Calculated properties

At the LAK level, a free-standing 2D crystal of HfTe$_{5}$ (hafnium pentatelluride) (+1.5% in-plane biaxial strain) shows a work function φ of 4.39 eV. At the HSEsol level, BiTeF (No. 186) shows a computed band-gap energy of 1.55 eV.